PET-MAD-S 1.6 (machine-learned potential) gives a sheet of rhombohedral ordered In0.5Ga0.5Se (R3m) (4-layer) (remark: doubtful: it includes the strain energy of another functional's geometry) a cleavage energy Ecl of 0.07 J/m2.
PET-OMat-S+D3(BJ) (machine-learned potential) predicts that a sheet of tetragonal PbF4 (I4/mmm) (3-layer) has a cleavage energy Ecl of 0.37 J/m2.
DFT (LDA) gives a sheet of SnPtS2Se2 (Pm) (1 layer) (remark: doubtful: it includes the strain energy of another functional's geometry) a cleavage energy Ecl of 0.28 J/m2.
PBE+D3(BJ) gives a sheet of rhombohedral BiSbSe2Te (R3m) (3-layer) a cleavage energy Ecl of 0.43 J/m2.